DFT results

Calculations on the (100) surface of FeCoSi4 (C2/m) (12.3 Å film) with DFT (PBEsol) (remark: doubtful) yield a near-Fermi-level density of states (DOS, window half-width ≈ 0.2 eV) of 0.610 states/eV per atom.
Calculations on a (010) slab of Ti₂SiGe (P2₁/m) (9.1 Å thick film) with DFT-LDA yield a near-Fermi-level density of states (DOS, window half-width ≈ 0.2 eV) of 0.548 states/eV per atom.
With PBE+SOC, we obtain for a (001) slab of Pd (5.8 Å thick film) a near-Fermi-level density of states (DOS, window half-width ≈ 0.2 eV) of 2.122 states/eV per atom.
Calculations on a (100) slab of orthorhombic Cu₂GeSe₃ (Imm2) (8.0 Å thick film) with PBE+D3(BJ) (remark: doubtful) yield a near-Fermi-level density of states (DOS, window half-width ≈ 0.2 eV) of 0.156 states/eV per atom.